{"formula": "molybdenum ditelluride", "case": "freestanding sheet", "xc": "rSCAN", "electron work function [eV]": 4.62}
{"formula": "Ti2SiGe", "sg": "Pmmm", "xc": "DFT-PBEsol", "E_form [eV atom⁻¹]": -0.56}